Computed values

Calculations on Ge solute atom at the [0001]-tilt Σ7 (21-30) symmetric GB in hexagonal close-packed Ru (solute at its minimum-energy site, area per solute 0.61 nm²) with r2SCAN yield a shortest Ge-Ru distance from the solute of 2.38 Å, a Bader charge of the Ge solute of 0.20 e and a Voronoi volume of the Ge solute of 13.8 Å³.